Computed values

r2SCAN+rVV10 gives a two-dimensional structure of K<sub>2</sub>O (potassium monoxide) an ionization energy of 1.70 eV.